O6Si2Zr [C222], under uniaxial strain of -2% in the [100] direction by GGA-PBE → longest O bond length in the first coordination shell 1.632 angstrom, average strain perpendicular to the loading direction 0.690 %